* orthorhombic AgF4In (space group Cmmm, #65): r2SCAN formation energy -2.21 eV per atom
* tetragonal EuGdH4 (space group P4/mmm, #123): r2SCAN formation energy -0.69 eV per atom
* tetragonal As2CeCu2O2U (space group P4mm, #99): r2SCAN formation energy -1.88 eV per atom
* monoclinic BiI4Tl (space group C2/c, #15): r2SCAN+rVV10 formation energy -0.55 eV per atom
* tetragonal AlO4Ta (space group I41md, #109): r2SCAN formation energy -3.17 eV per atom
* BaZnGa2 (space group R-3m): r2SCAN formation energy -0.38 eV per atom
* monoclinic C3H8N2S2 (space group P21/c, #14): r2SCAN+rVV10 formation energy -0.18 eV per atom
* AgMnSnTe3 (space group P21/m): r2SCAN+rVV10 formation energy -0.24 eV per atom
* NaSr2PuO6 (space group P21/c): r2SCAN formation energy -2.79 eV per atom
* Y3RhZn2 (space group Cmmm): r2SCAN formation energy -0.56 eV per atom
* C5H6N2OSe (space group P21/c): r2SCAN+rVV10 formation energy -0.22 eV per atom
* rhombohedral InSSeZr (space group R3m, #160): r2SCAN formation energy -1.21 eV per atom